DFT results

Crystal & Space group & Case & experiment & Theory & Remark & Result \\
\hline
CaH$_{2}$S$_{2}$ & P$\bar{3}$m1, #164 & - & - & r2SCAN+rVV10 & - & average volume per atom 19.1 Å3/atom \\
Ga$_{4}$GeSb$_{2}$Te & I$\bar{4}$2m, #121 & - & - & DFT-PBEsol & - & bulk modulus B$_{0}$ 51 GPa \\
Ga$_{4}$InN$_{5}$ & Imm2, #44 & - & - & PET-OMAD-S (machine-learned potential) & without LO-TO splitting & maximum zone-center phonon frequency (no LO-TO splitting) 663 1/cm \\
RhW$_{3}$ & Immm, #71 & on the lattice of W3Ag & - & DFT-HSE06 & - & calculated VBM–CBM gap 0.00 eV \\
Au2AgZn & Fm-3m & at 16 GPa & - & HISS & - & average volume per atom 15.2 Å3/atom \\
FeNiPt$_{2}$ & P4/mmm, #123 & - & - & DFT-PBEsol & without LO-TO splitting & maximum zone-center phonon frequency (no LO-TO splitting) 235 1/cm \\
CaF2 & Fm-3m & - & thermal conductivity = 10 W/(m K) (cubic) & PET-OMAD-S (machine-learned potential) & - & Tr(κ$_{L}$)/3 at room temperature 8.781 W m⁻¹ K⁻¹; Tr(κ$_{L}$)/3 at room temperature with zero isotopic mass variance 8.824 W m⁻¹ K⁻¹ \\
Al$_{2}$Ga$_{2}$SSe$_{2}$Te & Pm, #6 & - & - & r2SCAN+D3(BJ) & doubtful & CBM effective mass 0.39 m₀ \\